Computed values

Within r2SCAN+D4, Ga3Al5O12 [P1] is found to have a relative permittivity εr (electronic contribution, averaged over directions) of 3.556 and a directionally averaged long-wavelength refractive index of 1.886.
SnBaRb2I6 [R3] was studied in PBEsol, where its relative permittivity εr (electronic contribution, averaged over directions) equals 3.973, its directionally averaged long-wavelength refractive index equals 1.993 and its birefringence (ne − no) equals -0.005.
Within r2SCAN+D3(BJ), Pd2SrRaO6 [P3m1] is found to have a relative permittivity εr (electronic contribution, averaged over directions) of 5.268 and a directionally averaged long-wavelength refractive index of 2.295.
Li8SF6 [R-3] was studied in AK13, where its relative permittivity εr (electronic contribution, averaged over directions) equals 2.071, its directionally averaged long-wavelength refractive index equals 1.439 and its birefringence (ne − no) equals 0.001.